Simulation summary

* NbCd3 (Pm-3m): DFT-r2SCAN bulk modulus K 106 GPa
* Cu2CdVS2Se2 (Fmm2): DFT-HSE06 formation energy from the elements -0.64 eV atom⁻¹
* BeZnGe2N4 (I-4), at 1.5 GPa: DFT-PBEsol static εr 10.1
* SrGe5Te6 (C2/m): DFT-r2SCAN calculated Eg^dir 0.917 eV
* Mg2SeTe (I-42d), -2.4% biaxial strain in the (001) plane: MACE-MPA-0 (machine-learned potential) energy relative to the unstrained structure 4.884 meV/atom, mean in-plane stress σ∥ (positive = tensile) -1.104 GPa
* TiSi4C5 (P3m1): r2SCAN+D3(BJ) mh* (harmonic average over directions) 0.717 m_0
* TiAsTe (C2/m): DFT-HSE06 density of states within about 0.4 eV of the Fermi energy 0.138 states/eV per atom
* YLuO3 (Pnma), (001) biaxial strain, ε = +1.5%: HISS calculated band gap 6.91 eV
* ordered Cd0.8Hg0.2Se0.2Te0.8 (I-4), uniaxial strain ε = -1.2% along [110]: PET-MAD-S 1.6 (machine-learned potential) energy relative to the unstrained structure 0.381 meV/atom, uniaxial stress (tension positive) -0.321 GPa
* ordered In0.5Ga0.5Sb (R3m): DFT-PBEsol cell volume per atom 31.6 A^3/atom
* Ge3Si2C (I-4m2), (001) biaxial strain, ε = -0.5%: DFT-r2SCAN perpendicular strain ε⊥ along the (001) normal 0.355 %
* CaScPt2Zn (I-4m2): DFT-HSE06 calculated band gap 0.00 eV
* Na2ZrBr6 (Fm-3m): r2SCAN+D3(BJ) calculated Eg^dir 2.929 eV
* SrThF6 (Fm-3m): HISS calculated Eg^dir 9.667 eV, G_Hill 16.95 GPa, Young's modulus (Voigt–Reuss–Hill average) 45.38 GPa, c11 124.3 GPa, c12 8.12 GPa, c44 4.90 GPa
* AgCu3Pt2 (P3m1): DFT-PBEsol ρλ figure of merit for basal-plane transport 7.316 10⁻¹⁶ Ω m², ρλ along the c-axis 13.60 10⁻¹⁶ Ω m², VRH Poisson's ratio 0.338, longitudinal wave speed cL in a polycrystal 4.562 km s⁻¹, vt (polycrystal) 2.256 km s⁻¹, θD from elastic constants 315.8 K
* YRuIr (Imma), +3% biaxial (001) strain at constant perpendicular cell length: DFT-HSE06 calculated band gap 0.00 eV